Computed values

With DFT-LDA, we obtain for CrN (space group I4/mmm) (remark: doubtful) an electronic density of states near the Fermi level (within about 0.4 eV) of 0.801 states/eV per atom.
With r²SCAN, we obtain for HgMnSSe (space group R3m) an electronic density of states near the Fermi level (within about 0.4 eV) of 0.257 states/eV per atom and a largest atomic spin magnetic moment of 2.852 μ_B.